Computed values

r2SCAN+U predicts that Cr2 Ni3 O8 in R-3m has a formation energy of -1.49 eV per atom. r2SCAN+U+rVV10 gives Cl2 Mo1 in C2/m a formation energy of -0.98 eV per atom. In experiments on Cl2 Mo1 (Cmce), the formation enthalpy is -67.4 kcal/mol (298 K). LDA gives Co2 O6 Sr1 Th1 in P1 a reflectivity at 58.4 nm (TDDFT) of 9.4 %, a reflectivity at 30.4 nm (TDDFT) of 2.35 %, an inverse absorption coefficient α⁻¹ at 58.4 nm from time-dependent density functional theory of 6.9 nm and an inverse absorption coefficient α⁻¹ at 30.4 nm from time-dependent density functional theory of 13.7 nm. r²SCAN gives CaIr2P2 in P3221 a calculated minimum direct energy gap of 0.48 eV. HSE06+D3 predicts that As2 O6 Pd1 in P-31m has a mean atomic volume of 10.3 Å³ per atom. r²SCAN predicts that Al1 Ca1 F6 Rb1 in Imma has a mean atomic volume of 14.9 Å³ per atom. r2SCAN+rVV10 predicts that Cu1 F6 Li1 Ni1 in R-3 has an E(lowest non-FM order) − E(FM) of -126 meV per magnetic atom. r²SCAN predicts that Cs1 P2 Rh2 in I4/mmm has a total magnetic moment per atom of 0.00 Bohr magnetons per atom. r2SCAN+U fit to orders, Monte Carlo gives Co3 O8 V2 in R-3m (transition: Curie) a Curie temperature TC by total-energy mapping of 13 K. PBEsol+DMFT at 600 K with a fixed double counting gives Ni3Fe3O8 in R-3m (double counting: fixed, kelvin: 600) a proportion of states on the magnetic ions at the poorer edge of the DMFT band gap, defined as 0 if the gap is absent or set by a broad band of 0.0 %. DD-RSH-CAM with spin-orbit coupling gives Br8 Pa1 Y1 in I-4 a calculated band-gap energy of 3.01 eV. an optimally tuned hybrid (PBE-based, with a spin-orbit correction) gives Al2 Ba1 S4 in Ama2 a min. direct gap minus Eg (optimally tuned hybrid DFT) of 0.13 eV. r2SCAN+U gives Cs2 K1 Mn1 O4 in P21/m a calculated density of 4.12 g/cm^3 and an energy relative to the most stable decomposition products of -11 meV atom⁻¹. r²SCAN gives Ba8 O24 Pd1 Te5 in P21/m a mean atomic volume of 15.1 Å³ per atom. GGA-PBE predicts that WRe2 in P6/mmm has a calculated density of 19.70 g/cm^3, an energy relative to the most stable decomposition products of 301 meV atom⁻¹, a cohesive energy per atom of 7.73 eV per atom and a DOS at EF of 1.07 per eV per atom. GGA-PBE predicts that Au1 Cs3 Te1 in P4/nmm has a calculated density of 4.48 g/cm^3, an energy relative to the most stable decomposition products of 9 meV atom⁻¹ and a cohesive energy per atom of 2.27 eV per atom.